rev-vdW-DF2 gives γ-Ir₂Zn₁₁ a closest Ir-Zn contact of 2.596 Å and a closest Zn–Zn separation of 2.592 Å.